At the PBEsol level, the trigonal ordered Zr0.5Ti1.5CS (11-20) surface (P3m1) (thickness t = 8.1 Å) shows a work function of 3.62 eV.

At the HSE06 level, the CrB-type YGe (100) surface (Cmcm) (thickness t = 8.5 Å) (remark: doubtful: it includes the strain energy of another functional's geometry) shows a surface energy of 1.62 J/m².

At the PBEsol level, the tetragonal Hf5Co4Pd (110) surface (P4/mmm) (thickness t = 8.8 Å) shows a surface energy of 1.78 J/m².

According to mBEEF, a neutral La vacancy (site 2 of 2) in rhombohedral La2PbSnO6 (R3) (40-atom supercell, referenced to the pure elements) (remark: doubtful: it includes the strain energy of another functional's geometry) has a formation energy of 9.99 eV.